- Rb2ThPuTe4 in P2/m, #10: r2SCAN+rVV10 Th–Te nearest-neighbor distance 3.14 angstrom, Pu–Te nearest-neighbor distance 3.21 angstrom, Rb–Te nearest-neighbor distance 3.59 angstrom
- Tl2HgBe2F8 in R-3m: r2SCAN+rVV10 Be–F nearest-neighbor distance 1.51 angstrom, Hg–F nearest-neighbor distance 2.36 angstrom, Tl–F nearest-neighbor distance 2.46 angstrom
- ScZr2Ga in P4/mmm, #123: r²SCAN Sc–Ga nearest-neighbor distance 3.06 angstrom, nearest-neighbour spacing d(Zr–Zr) 3.06 angstrom
- CaTi2O4 in I4_1/a, #88: r2SCAN+U Ti–O nearest-neighbor distance 2.01 angstrom, Ca–O nearest-neighbor distance 2.20 angstrom
- HfCoCuGa in F-43m, #216: r²SCAN Co–Ga nearest-neighbor distance 2.64 angstrom, Hf–Co nearest-neighbor distance 2.64 angstrom, Hf–Cu nearest-neighbor distance 2.64 angstrom
- C10H10Cl2N2Si in P-1, #2: r2SCAN+rVV10 H–C nearest-neighbor distance 1.08 angstrom, N–C nearest-neighbor distance 1.33 angstrom, H–Si nearest-neighbor distance 1.49 angstrom, Si–Cl nearest-neighbor distance 2.26 angstrom
- Zr15VO32 in P1, #1: r2SCAN+U V–O nearest-neighbor distance 1.75 angstrom, Zr–O nearest-neighbor distance 2.01 angstrom
- LaBi3S6 in P2_1/m, #11: r2SCAN+rVV10 Bi–S nearest-neighbor distance 2.66 angstrom, La–S nearest-neighbor distance 2.93 angstrom
- La3AuTe2 in C2/m: r2SCAN+rVV10 La–Au nearest-neighbor distance 3.09 angstrom, La–Te nearest-neighbor distance 3.20 angstrom
- La5Si2As2 in Cmce: r2SCAN+rVV10 nearest-neighbour spacing d(Si–Si) 2.53 angstrom, La–As nearest-neighbor distance 3.10 angstrom
- La3PuO4Cl4 in Pmm2, #25: r2SCAN+U Pu–O nearest-neighbor distance 2.34 angstrom, La–O nearest-neighbor distance 2.38 angstrom, Pu–Cl nearest-neighbor distance 3.15 angstrom, La–Cl nearest-neighbor distance 3.16 angstrom
- Ni6Sn2B in Fm-3m, #225: r²SCAN Ni–B nearest-neighbor distance 1.94 angstrom, Ni–Sn nearest-neighbor distance 2.67 angstrom